When atomic H adsorbed on α-quartz SiO2(10-10) with 7.6 vicinal silanols per nm² (θ = 0.76 nm⁻²) is calculated with ωB97M-V//r2SCAN+rVV10 (remark: the same calculation in r2SCAN+rVV10 missed its lab check), the adsorption energy (negative if bound) is 0.04 eV and the adsorption energy relative to ½ H2 is 2.39 eV.